Within HSEsol, MgZn₂BeTe₄ (I4̄2m) is found to have a volume of 27.5 Å3/atom. Within r2SCAN+U, Ni(ClO₂)₂Cl₂ (C2/m) is found to have a computed minimum vertical gap between the valence and conduction bands of 1.10 eV.